Simulation summary

r2SCAN+rVV10 gives SiMe3Cl adsorbed on zinc-blende ZnS(110), with one H2S for each top Zn, a third of them split into SH and H (molecular adsorption, coverage 0.82 nm⁻²) a shortest nonbonded distance from adsorbate Cl to surface H of 2.84 Å and a largest change in Si-Cl bond length on adsorption of 0.019 Å.

LC-ωPBE-D3(BJ)/SMD//B3LYP-D4 predicts that the Si–O bond cleavage of Si(CH2CH2CF3)(CH3)2–OSiH3 by HF together with H3O⁺ in aqueous solution (cluster model of a silylated oxide or low-k dielectric film) (microsolvated by 3 additional H2O, c(preassociated etchant) = 1 mol/L, direct path without an adduct) (remark: this method missed its lab check) has a Gibbs energy of the reactant complex relative to the separated reactants (25 °C) of 31.0 kJ/mol, a Gibbs energy of the transition state relative to the separated reactants (Si-F forms, Si-O breaks and 3 H transfers, 25 °C) of 86.2 kJ/mol and a Gibbs energy of the product complex relative to the separated reactants (25 °C) of 20.9 kJ/mol.

ωB97M-V with measured sublimation enthalpies predicts that the reaction Ru(acac)2(CO)2(g) + 11 CH3CH2OH(g) → Ru(s) + 11 CH3CHO(g) + 6 C2H4(g) + 6 H2O(g) (acac: acetylacetonate) (remark: this method missed its lab check) has a reaction enthalpy at 298 K of 7.49 eV.

HSE06+D3(BJ)//r2SCAN+rVV10 gives the Pd_2 cluster on H-terminated 4H-SiC(0001) (one H per top-layer Si atom) (lowest-energy configuration found, surface reaction allowed) (remark: the same calculation in r2SCAN+rVV10 missed its lab check; it reacts with the surface, and a lower structure may well be missing) a binding energy per atom against isolated adatoms (positive if bound) of 0.42 eV and a binding energy per atom against free atoms (positive if bound) of 2.85 eV.